Lu5OSi3 (Fmmm, #69), neutral lutetium vacancy (VLu) (17-fold site), 36 atoms per supercell; r2SCAN+D4; DOS near EF (about ±0.4 eV): 0.423 states/eV per atom
NbNi2Si2 (I4/mmm), neutral Nb-on-Ni antisite, 25-atom cell; HSE; DOS near EF (about ±0.4 eV): 0.301 states/eV per atom
Sr2AgCu3P4 (C222); HSE; DOS near EF (about ±0.4 eV): 0.262 states/eV per atom
ScTe (P63/mmc, #194); r²SCAN; DOS near EF (about ±0.4 eV): 0.654 states/eV per atom
HfZr5Al6 (Ima2), far pair; r2SCAN+SOC; DOS near EF (about ±0.4 eV): 0.687 states/eV per atom
GeLaRu (P4/nmm, #129); HSE; DOS near EF (about ±0.4 eV): 0.580 states/eV per atom
GeMoSi3W (P4/mmm, #123); HSE; DOS near EF (about ±0.4 eV): 0.073 states/eV per atom
Ag3AlAu4 (P4/mmm, #123); MS1; DOS near EF (about ±0.4 eV): 0.268 states/eV per atom
Al5Nb (C2/c, #15), zirconium incorporated on the niobium sublattice (ZrNb), 1/6 substitution; rev-vdW-DF2; DOS near EF (about ±0.4 eV): 0.389 states/eV per atom
CoPt3 (Pm-3m), V substituting for Co, 1 in 8; HSE12; DOS near EF (about ±0.4 eV): 0.443 states/eV per atom; spin polarization near EF: -4.41 %; total magnetization of the cell: 27.36 μ_B; maximum local spin moment: 2.564 μ_B
CMoNZr (P3, #143), niobium incorporated on the zirconium sublattice (NbZr) (3-fold site), 1/9 substitution; r²SCAN; DOS near EF (about ±0.4 eV): 0.404 states/eV per atom
hexagonal FeMnP, neutral phosphorus vacancy (VP) (next to 3 Fe and 6 Mn), 27 atoms per supercell; HISS; DOS near EF (about ±0.4 eV): 0.165 states/eV per atom; spin polarization near EF: 64.40 %; total magnetization of the cell: 49 μ_B; maximum local spin moment: 3.875 μ_B
AgF4Mg (P21/c, #14); HSE; DOS near EF (about ±0.4 eV): 0.213 states/eV per atom
D03 Fe3Ge, silver incorporated on the iron sublattice (AgFe) (next to 8 Fe), 1/24 substitution; N12; DOS near EF (about ±0.4 eV): 0.939 states/eV per atom; spin polarization near EF: -11.87 %; total magnetization of the cell: 38.04 μ_B; maximum local spin moment: 2.461 μ_B
Ba6NNa16 (Im-3m, #229), neutral sodium vacancy (VNa) (6-fold site), 46 atoms per supercell; GGA-PBEsol; DOS near EF (about ±0.4 eV): 0.825 states/eV per atom
In3Sn3Se8 (R-3m), Cl substituting for Se (next to 1 In and 3 Sn), 1 in 16; GGA-PBEsol; DOS near EF (about ±0.4 eV): 0.261 states/eV per atom
NiAs-type PtSn (P63/mmc, #194); r²SCAN; DOS near EF (about ±0.4 eV): 0.314 states/eV per atom
Au3InSc4 (R-3m, #166), neutral antisite scandium on the gold sublattice (ScAu) (8-fold site), 32 atoms per supercell; r2SCAN+SOC; DOS near EF (about ±0.4 eV): 0.833 states/eV per atom
rock-salt ZrN (Fm-3m), Pt substituting for Zr, 1 in 27; GGA-PBEsol; DOS near EF (about ±0.4 eV): 0.288 states/eV per atom
Au5In9Sn (Cm, #8), palladium incorporated on the gold sublattice (PdAu) (site 1 of 5), 1/15 substitution; r²SCAN; DOS near EF (about ±0.4 eV): 0.334 states/eV per atom
AsMn2Ni (F-43m, #216); r²SCAN; DOS near EF (about ±0.4 eV): 0.496 states/eV per atom; spin polarization near EF: 37.53 %; maximum local spin moment: 3.350 μ_B
Sc5Ge3 (P63/mcm), Ti substituting for Sc (8-fold site), 1 in 20; HSE; DOS near EF (about ±0.4 eV): 0.456 states/eV per atom
BaAg2In2 (Cmme); GGA-PBEsol; DOS near EF (about ±0.4 eV): 0.604 states/eV per atom
NbTe5 (Cmcm, #63); DFT-LDA; DOS near EF (about ±0.4 eV): 0.495 states/eV per atom
InLu2Ni2 (P4/mbm, #127), gallium incorporated on the indium sublattice (GaIn), 1/6 substitution; SG4; DOS near EF (about ±0.4 eV): 0.689 states/eV per atom
C5N3V8W4Zr4 (Fmm2, #42); r2SCAN+SOC; DOS near EF (about ±0.4 eV): 0.439 states/eV per atom
Rh2Y3 (R-3, #148), neutral interstitial nitrogen (N_i), 30 atoms per supercell; HSE03; DOS near EF (about ±0.4 eV): 0.504 states/eV per atom
Sc4AsSb2Bi (P2/m), neutral As-on-Bi antisite, 32-atom cell; r²SCAN; DOS near EF (about ±0.4 eV): 0.167 states/eV per atom
Cu3MnTi8 (P4/mmm, #123), platinum incorporated on the copper sublattice (PtCu) (site 1 of 2), 1/12 substitution; SCAN+rVV10; DOS near EF (about ±0.4 eV): 0.933 states/eV per atom
Bi2PdSn6 (P31m, #157); GGA-PBEsol; DOS near EF (about ±0.4 eV): 0.450 states/eV per atom
AgSn2 (I4/mmm, #139); DFT-LDA; DOS near EF (about ±0.4 eV): 0.393 states/eV per atom
TaV2W3 (P4/mmm, #123); HSE; DOS near EF (about ±0.4 eV): 0.691 states/eV per atom